- surface-fluorinated wurtzite ZnO(10-10), θ(F) = 11.9 nm⁻², reaction Zn(THF)* + 2 F* → Zn vacancy + ZnF2(THF)(g) at a top Zn atom (originally bonded to 4 F and 1 O), 1.34 nm² slab cell: RPBE//r²SCAN+rVV10 (remark: not checked against measurements; the surface is metastable, as it has a lower form) desorption energy of the volatile etch product 0.74 eV
- gaseous MnI(CO)5, name: pentacarbonyliodomanganese: PBE0-D3(BJ)//ωB97X-D3(BJ) (remark: not checked against measurements; the double hybrid and the other functionals disagree) VIE 8.35 eV, adiabatic ionisation potential (AIP) 8.31 eV
- wurtzite Al0.75Sc0.25N with 12.5% In on the cation sublattice, zero pressure, one Al30Sc12In6N48 SQS: LDA (remark: not checked against measurements) a lattice parameter 3.244 Å, lattice constant c 5.063 Å
- cobalt metal (space group Fm-3m), migration of the F interstitial, ferromagnetic state: r²SCAN + harmonic transition-state theory on rescaled RPBE geometries and vibrations (remark: not checked against measurements; this functional tends to overestimate metals' moments; most of the impurity would be trapped at vacancies, so a measured diffusivity would be lower) base-10 logarithm of the diffusivity D (m²/s) at 100 °C -18.3, base-10 logarithm of the diffusivity D (m²/s) at 400 °C -13.0, base-10 logarithm of the diffusivity D (m²/s) at 800 °C -10.6, diffusion Ea (local Arrhenius slope, 400 °C) 0.88 eV, log₁₀[D₀/(m² s⁻¹)] at 400 °C -6.4
- gas-phase dissociative electron attachment e⁻ + Ta(NtBu)(NH2)2 → Ta(NH2)2 + NtBu⁻: PBE0-D3(BJ)//ωB97X-D3(BJ) (remark: not checked against measurements) thermochemical threshold Eth(0 K) 5.78 eV
- reaction N2H4* + O* → NH2NH* + OH* on the Ru(0001) surface: harmonic transition-state theory on RPBE//rev-vdW-DF2 log10 of the forward rate coefficient in s⁻¹ per surface site at 200 °C, for unit coverages of the reactants 8.1, log10 of the forward rate coefficient in s⁻¹ per surface site at 300 °C, for unit coverages of the reactants 8.9, log10 of the forward rate coefficient in s⁻¹ per surface site at 400 °C, for unit coverages of the reactants 9.4, log10 of the reverse rate constant in s⁻¹ at 300 °C, per site at unit coverages 9.1
- clean Mo(110), reaction Ru(tmm)(CO)3 → Ru(tmm)(CO)3* (between the inhibitors; Ru(tmm)(CO)3 = tricarbonyl(trimethylenemethane)ruthenium) at a full inhibitor layer of ethanol (bound by EtOH → C2H5O* + ½ H2; 5.9 per nm²), surface cell area 1.54 nm², p = 10 Pa: transition-state theory on optB88-vdW//r²SCAN+rVV10 (remark: not checked against measurements; from a constrained structure, not a true saddle; the inhibitors move aside, over an unknown barrier; the top may be a constrained point on the way into the layer; with estimated vibrations) common logarithm of the net per-site reaction rate in s⁻¹ at 150 °C, competition from other reactions ignored -12.4, common logarithm of the net per-site reaction rate in s⁻¹ at 250 °C, competition from other reactions ignored -10.6, common logarithm of the net per-site reaction rate in s⁻¹ at 350 °C, competition from other reactions ignored -9.2
- SiCl3CH3 adspecies on the Si-terminated (011) surface of PtSi (cell axes b < a < c): optB88-vdW//rev-vdW-DF2 (remark: the same calculation in rev-vdW-DF2 missed its lab check on binding energies) ΔG of adsorption at 200 °C and a pressure of 10 Pa, harmonic adsorbate model 0.68 eV, ΔG of adsorption at 300 °C and a pressure of 10 Pa, harmonic adsorbate model 0.92 eV, ΔG of adsorption at 400 °C and a pressure of 10 Pa, harmonic adsorbate model 1.15 eV
- amorphous oxide with a metal composition of In:Ga:Zn = 3:2:1, O atom (bonded to 2 In, 1 Ga and 1 Zn at 2.01 to 2.15 Å), defect-free quenched configuration #1: r2SCAN (remark: such values missed their lab check; a learned potential made the glass) nuclear quadrupole coupling constant C_Q of ¹⁷O 1.84 MHz, EFG asymmetry parameter η 0.24
- W(NtBu)2(NMe2)2 adsorbed on β-Si3N4(0001) with 6.0 OH and 6.0 NH per nm², coverage 0.67 per nm², intact: r²SCAN+rVV10 (remark: not checked against measurements; the surface is metastable, as it has a lower form) adsorption energy, defined as E(adsorbate/surface) − E(surface) − E(free adsorbate) -1.06 eV
- polar o-phase (Pca21) ZrO2 (100) film with 2 layers of metal ions and vacuum on both sides, polar along c, each face carrying 2 × 2 F in place of 2 O per 26 Å²: PBEsol on r²SCAN+rVV10 geometries (remark: not checked against measurements; rough, as the bare film leaves this phase) ΔE per O → 2 F exchange vs. the bare slab (HF in, H2O out, negative if favorable) -1.859 eV
- β-gallium sesquioxide (space group C2/m), substitutional Rh on the Ga site (Rh_Ga), lowest-energy configuration for each charge state: r2SCAN (remark: the supercell may bias an open shell's anisotropy; not checked against measurements) formation energy shift per percent of tensile biaxial (001) strain, q = +2, at EF = EV -24 meV/%, strain derivative of the defect formation energy under uniaxial tension along [100], charge state +2, Fermi level at the VBM 18 meV/%
- tetragonal (P42/nmc) Hf0.5Zr0.5O2 with Tm on 18.8% of the cation sites and compensating vacancies on 4.69% of the O sites, stress-free, one quasi-random Hf13Zr13Tm6O61 cell: r²SCAN+rVV10 (remark: nearer to cubic than to tetragonal) effective CN of O 3.6, average length of bonds to O 2.173 Å
- alpha-quartz silicon(IV) oxide (space group P3_221), migration of the Zn interstitial, path: the lowest for long-range travel along one line, charge +2: r2SCAN (remark: not checked against measurements) lowest eigenvalue of the saddle-point elastic dipole tensor relative to the orientation-averaged ground state (positive for lattice expansion) -2.4 eV, middle principal value of the elastic dipole difference between the transition state and the orientational average of the ground state, positive for expansion -1.7 eV, maximum eigenvalue of the elastic dipole difference P_saddle − ⟨Pgs⟩, with ⟨ ⟩ the average over orientations (positive = expansive) 2.4 eV
- clean Cu(111), C atom (bonded to 2 H, C and S) of intact adsorbed EtSH, coverage = 1.14/nm2: PBEsol ΔSCF on r²SCAN+rVV10 geometries (remark: its lab check passed, but had no case like this) C 1s XPS peak position on a Fermi-referenced binding-energy scale calibrated with one measured line 285.37 eV
- Ge(100)-(2×1), with one H on each dimer atom, reaction Ge-H* + SiCl4 → Ge-SiCl3* + HCl (ligand exchange on a hydrogen-ended surface), 1.28 nm² cell: RPBE//r²SCAN+rVV10 (remark: not checked against measurements) barrier height referenced to the adsorbed state 1.99 eV, energy of the transition state above the separated reactants 2.38 eV, barrier for the back reaction of the adsorbed products 1.44 eV, overall barrier height, largest energy difference between any state and a later, higher one, counting desorption 2.38 eV